Calculated properties

Calculations on the reaction MoF6 → MoF5* + F* at a full inhibitor layer of butylphosphonic acid (bound by BuPO3H2 → PC4H10O3* + ½ H2; 5.6 per nm²) on bare (100) face of TiN (in-plane cell area 1.78 nm²) with r²SCAN+rVV10 (remark: not checked against measurements; from a constrained structure, not a true saddle; its electronic state is in doubt; the adsorbed precursor is ionized, so this holds only at about one per cell) yield an activation barrier (from the adsorbed state) of 6.11 eV.
Calculations on the reaction Mo(CO)6 → Mo(CO)5* + CO at a full inhibitor layer of benzotriazole (bound by benzotriazole + OH* → C6H4N3* + H2O; 2.1 per nm²) on amorphous SiO2 surface with an OH density of 4.1 nm⁻² (surface cell area 1.45 nm², p = 10 Pa) with transition-state theory on r²SCAN+rVV10 (remark: not checked against measurements; one patch of a glass that a learned potential made; the slab has a lower form; with estimated vibrations) yield a log10 of the rate constant of desorption of the gaseous product in s⁻¹ (250 °C) of 12.2 and a log10 of the reaction probability per collision (250 °C) of -11.5.